Computed values

Task: estimate the r²SCAN+rVV10 result for a surface Ge atom (bonded to 3 Ge, and to Cl of the adsorbate; 0.5 Å below the adsorbate-free surface's top heavy atom) beside reacted SiCl4 (split into Cl3Si (on Ge) and Cl (on Ge)) on unpassivated germanium (100) in the p(2×2) tilted-dimer structure (0.78 nm⁻² coverage) (remark: other products may be lower).
Answer: shortest bond length Ge-Ge 2.46 Å, longest bond length Ge-Ge 2.51 Å and bond length Ge-Cl (to the adsorbate) 2.19 Å